crystal, space group, system, functional, net spin moment of the cell [μB], largest spin moment on one atom [μB]
SrTa2O6, P4/mmm, "neutral Ta vacancy, 36-atom cell", PBEsol, 1, 0.267